With r²SCAN, we obtain for Sr4GaRuO8 (Cmmm) (at 300 K) a 50% thermal conductivity accumulation frequency of 70 1/cm and a 90% thermal conductivity accumulation frequency of 239 1/cm. Calculations on rhombohedral CrZr3S8 (R-3m) (T/K = 600) with r2SCAN+rVV10 yield a median speed of heat-carrying phonons along the highest-κ direction of 2.9 km/s and a median lifetime of the phonons responsible for heat conduction along the easiest heat-flow direction of 8.2 ps. Calculations on Hf2FePtSb2 (I-42d) with r²SCAN yield a mean onsite force constant of the hafnium atoms of 202 N/m, a mean onsite force constant of the iron atoms of 193 N/m, a mean onsite force constant of the platinum atoms of 198 N/m and a mean onsite force constant of the antimony atoms of 190 N/m. With r²SCAN, we obtain for CaBi3O6 (R-3) (remark: has imaginary modes) a most imaginary phonon frequency of -106 1/cm.